Simulation summary

| Compound | Theory | Distance to the nearest W atom (at its lowest site) [Å] | Height above the clean surface's outermost atom (at its lowest site) [Å] | Bader charge (at its lowest site) [e] | Magnitude of its Hirshfeld spin moment (at its lowest site) [μB] |
|---|---|---|---|---|---|
| Pt_1 on W(110) | r²SCAN+rVV10 | 2.52 | 1.90 | -0.81 | 0.00 |